Experiment gives BaTiO3 (P4mm) at ambient pressure a density of 6.017 g/cm³. Experiment gives BaTiO3 (tetragonal perovskite type, P4mm) at ambient pressure a = 3.989, c = 4.029 Å.
Q: What does PBEsol give for tetragonal barium metatitanate (P4mm) (at 8 GPa)?
A: The unit-cell edge length a is 3.922 Å, the c-axis length is 3.937 Å, the density is 6.392 g/cm3, the average nearest-neighbor distance is 2.093 Å, the minimum first-shell distance around Ti is 1.892 Å and the maximum first-shell bond length around titanium is 2.045 Å.